Simulation summary

## aqueous oxidation of the Si-H bond of Si(OSiH3)3-H (a cluster model of silicon's native oxide) by peracetic acid, 3 further explicit waters, etchant at 1 mol/L, multistep oxidation
ωB97M-V/SMD//B3LYP-D4 results
remark: this method missed its lab check
Gibbs free energy of association of the separated reactants into the reactant complex at 25 °C: 26.9 kJ/mol
free energy of the adduct intermediate relative to the isolated reactants at 25 °C: 73.1 kJ/mol
ΔG(25 °C) for separated reactants → TS2 (Si–H and O–O cleavage with H–O formation and H transfer): 111.4 kJ/mol
relative free energy of the product complex (PC) at 25 °C, with the sum of the isolated reactants set to zero: -431.6 kJ/mol

## the aqueous cleavage of the Si-N bond of Si(NH2)3-N(SiH3)2 (a cluster model of silicon nitride) by H2F3⁻, 3 further explicit waters, etchant at 1 mol/L, associative path
ωB97M-V/SMD//B3LYP-D4 results
remark: this method missed its lab check
Gibbs free energy of association of the separated reactants into the reactant complex at 25 °C: -4.5 kJ/mol
free energy of the Si–F bond-forming transition state TS1 relative to the isolated reactants at 25 °C: 19.2 kJ/mol
Gibbs free energy at 25 °C of adduct intermediate Int1 referenced to the infinitely separated reactants: -32.6 kJ/mol
Gibbs free energy change from the separated reactants to the second intermediate, an adduct, at 25 °C: 6.4 kJ/mol
G(TS3, Si-N breaking) − ΣG(isolated reactants) at 25 °C: 9.0 kJ/mol
relative free energy of the product complex (PC) at 25 °C, with the sum of the isolated reactants set to zero: -82.0 kJ/mol

## the aqueous cleavage of the Si-O bond of Si(OH)2F-OSiH3 (a cluster model of SiO2) by acid hydrolysis with H3O⁺, 6 further explicit waters, etchant at 1 mol/L, associative path
PBE0-D3(BJ)/SMD//B3LYP-D4 results
remark: this method missed its lab check; probably too high, as the hydronium must stay beside the bond
Gibbs free energy of association of the separated reactants into the reactant complex at 25 °C: 12.9 kJ/mol
free energy of the Si–O bond-forming transition state TS1 relative to the isolated reactants at 25 °C: 56.1 kJ/mol
Gibbs free energy at 25 °C of adduct intermediate Int1 referenced to the infinitely separated reactants: 39.9 kJ/mol
Gibbs free energy change from the separated reactants to the second intermediate, an adduct, at 25 °C: 62.3 kJ/mol
relative free energy ΔG of the adduct INT3 at 25 °C with the separated reactants as reference: 64.6 kJ/mol
ΔG‡ of TS4 (Si–O bond scission) measured from the separated reactants at 25 °C: 66.2 kJ/mol

## aqueous cleavage of the Si-Cl bond of Si(OSiH3)3-Cl (a cluster model of SiO2 with leftover Cl) by water (helped by HF), 3 further explicit waters, etchant at 1 mol/L, associative path
ωB97M-V/SMD//B3LYP-D4 results
remark: this method missed its lab check
Gibbs free energy of association of the separated reactants into the reactant complex at 25 °C: 34.8 kJ/mol
free energy of the Si–O bond-forming transition state TS1 relative to the isolated reactants at 25 °C: 54.1 kJ/mol
free energy of the adduct intermediate relative to the isolated reactants at 25 °C: 49.1 kJ/mol
relative free energy of the product complex (PC) at 25 °C, with the sum of the isolated reactants set to zero: 1.1 kJ/mol

## the aqueous oxidation of the Si-H bond of Si(SiH3)(CH3)(OH)-H (a cluster model of silicon with carbon) by H2O2, 3 further explicit waters, etchant at 1 mol/L, multistep oxidation
LC-ωPBE-D3(BJ)/SMD//B3LYP-D4 results
remark: this method missed its lab check
Gibbs free energy of association of the separated reactants into the reactant complex at 25 °C: 25.3 kJ/mol
free energy of the adduct intermediate relative to the isolated reactants at 25 °C: 95.8 kJ/mol
ΔG(25 °C) for separated reactants → TS2 (Si–H and O–O cleavage with H–O formation and H transfer): 131.0 kJ/mol
relative free energy of the product complex (PC) at 25 °C, with the sum of the isolated reactants set to zero: -428.0 kJ/mol

## the aqueous cleavage of the Ge-Si bond of GeH(SiH3)(OH)-SiH3 (a cluster model of SiGe) by OH⁻, 3 further explicit waters, etchant at 1 mol/L, associative path
PBE0-D3(BJ)/SMD//B3LYP-D4 results
remark: this method missed its lab check
Gibbs free energy of association of the separated reactants into the reactant complex at 25 °C: 7.6 kJ/mol
relative Gibbs energy of TS1 (Ge-O bond forming and H transfer, 25 °C, separated reactants taken as zero): 38.8 kJ/mol
Gibbs free energy at 25 °C of adduct intermediate Int1 referenced to the infinitely separated reactants: 37.0 kJ/mol
Gibbs free energy change ΔG on going from the separated reactants to the second TS (Ge–Si scission) at 25 °C: 84.0 kJ/mol
Gibbs energy of the 2nd intermediate with respect to the infinitely separated reactants at 25 °C (bond ruptured, new group attached to the centre): 77.9 kJ/mol
free energy of the third activated complex (H transfer) relative to the sum of the individual reactant free energies at 25 °C: 83.5 kJ/mol

## aqueous cleavage of the Si-P bond of SiH2(OH)-PH2 (a cluster model of phosphorus-doped silicon) by OH⁻, 3 further explicit waters, etchant at 1 mol/L, associative path
DLPNO-CCSD(T)/CBS//B3LYP-D4 plus ωB97M-V/SMD solvation results
remark: this method missed its lab check
Gibbs free energy of association of the separated reactants into the reactant complex at 25 °C: -15.9 kJ/mol
free energy of the Si–O bond-forming transition state TS1 relative to the isolated reactants at 25 °C: 49.2 kJ/mol
Gibbs free energy at 25 °C of adduct intermediate Int1 referenced to the infinitely separated reactants: -0.3 kJ/mol
Gibbs free energy change ΔG on going from the separated reactants to the second TS (Si–P scission) at 25 °C: 3.4 kJ/mol
Gibbs energy of the 2nd intermediate with respect to the infinitely separated reactants at 25 °C (bond ruptured, new group attached to the centre): -27.4 kJ/mol
free energy of the third activated complex (H transfer) relative to the sum of the individual reactant free energies at 25 °C: -16.3 kJ/mol

## aqueous cleavage of the Hf-O bond of Hf(OH)3-OTi(OH)3 (a cluster model of doped or mixed HfO2) by HF with H3O⁺, 3 further explicit waters, etchant at 1 mol/L, its parts already together, a path on which the metal first binds the new group
LC-ωPBE-D3(BJ)/SMD//B3LYP-D4 results
remark: this method missed its lab check; includes the metal's uptake of water; the metal may hold too few waters; forms with a further bridge, which can be much lower, were left out
Gibbs free energy of association of the separated reactants into the reactant complex at 25 °C: -93.0 kJ/mol
free energy of the Hf–F bond-forming transition state TS1 relative to the isolated reactants at 25 °C: -50.1 kJ/mol
Gibbs free energy at 25 °C of intermediate Int1 (after the metal binds a new ligand other than water, before bond cleavage) referenced to the infinitely separated reactants: -125.3 kJ/mol
relative free energy of the bond-intact second intermediate bearing a new non-aqua ligand on the metal (25 °C, sum of isolated reactants set to zero): -81.8 kJ/mol
relative free energy of the product complex (PC) at 25 °C, with the sum of the isolated reactants set to zero: -93.7 kJ/mol